HSE06 on r²SCAN geometries gives Ti-substituted Si (Fd-3m, dopant site fraction 3.12%, dopant density 1.5×10²¹ cm⁻³) (periodic array of neutral dopants, at the undoped r2SCAN lattice, no spin-orbit coupling) (remark: not checked against measurements) a mean energy of the Ti d level in the valence band (above the valence band edge) of -0.44 eV, a bottom of the Ti d level in the valence band (above the valence band edge) of -0.47 eV, a top of the Ti d level in the valence band (above the valence band edge) of -0.42 eV, a filling of the Ti d level in the valence band of 100 % and a share on Ti of the Ti d level in the valence band of 35 %.